Calculated properties

We ran PET-MAD-S 1.6 (machine-learned potential) on the (10-11) surface of hexagonal HfV6Sn6 (P6/mmm, No. 191) (4.1 Å thick film) and found that its surface energy is 1.4 J/m2.
When the (100) surface of tetragonal NbCu2 (I4/mmm, No. 139) (5.4 Å thick film) is calculated with LDA (remark: doubtful: it includes the strain energy of another functional's geometry), the surface energy is 2.5 J/m2.